Simulation summary

When the (11-20) surface of hcp Ni (P63/mmc) (4.9 Å film) is calculated with DFT (LDA), the net moment is 0.68 μB per atom. We ran DFT-PBEsol on monoclinic GdSbO4 (P2/c) and found that its net moment is 1.17 μB per atom. We ran DFT-PBEsol on a slab cut parallel to the (001) plane of ScTiIr (approximately 8 Å thick, indexed in the ordered unit cell, with Y on the outermost Sc sites) and found that its density of states within about 0.2 eV of the Fermi level is 1.140 states/eV per atom, its spin polarisation near the Fermi level is 4.74 % and its largest spin moment on one atom is 0.170 μB. When the (100) surface plane of tetragonal CaCu2GeSe4 (I-42m) (thickness t = 12.2 Å) is calculated with DFT-HSE06, the electron affinity is 3.69 eV. When the (110) surface plane of tetragonal Fe6PtPdNi2 (P4mm) (thickness t = 7.5 Å) is calculated with DFT-PBEsol, the work function is 4.81 eV. When the (100) surface plane of tetragonal HfZrCN (I-4m2) (thickness t = 4.6 Å) is calculated with DFT-r2SCAN, the mean distance to the nearest neighbour is 2.216 Å, the distance between the film's outermost nuclei is 2.370 Å and the shortest distance between two atoms is 2.153 Å. We ran r2SCAN+SOC on the (001) surface plane of tetragonal ordered Ta0.8Nb0.2C (I4/m) (thickness t = 4.4 Å) and found that its work function is 3.21 eV. We ran DFT-r2SCAN on a nanosheet of YPSe4 and found that its electron affinity is 4.48 eV.